DFT results

- triclinic Ba2Sc2(B2O5)(BO3)2 (space group P-1): HSE06 calculated least direct gap 6.31 eV